{"compound": "monoclinic AlGa3As2Sb2", "space_group": "Pm", "system": "neutral antisite As on the Sb sublattice (next to 4 Ga), 32-atom supercell", "method": "DFT-r2SCAN", "mean outward shift of the defect site's first shell of neighbours [Å]": -0.129, "largest shift of a host atom [Å]": 0.143}